Calculated properties

Calculations on La2EuS2F4 in I4/mmm with DFT-r2SCAN (remark: the magnetic order is undecided) yield a total magnetic moment per atom of 0.8 μB per atom.